MnSO4 (manganese sulfate) in #15 by DFT-PBEsol (remark: not the ground state) -> avg. NN distance at the Mn site (4 neighbors) 2.082 angstrom
Cu2MnGeS2Te2 in #5 by DFT-r2SCAN -> avg. NN distance at the Mn site (4 neighbors) 2.584 angstrom
MnMoO4 (manganese molybdate) in #15 by rVV10 (remark: not the ground state) -> avg. NN distance at the Mn site (4 neighbors) 2.077 angstrom
H4MnO2F2 in C2/m by r²SCAN+rVV10 -> avg. NN distance at the Mn site (4 neighbors) 2.114 angstrom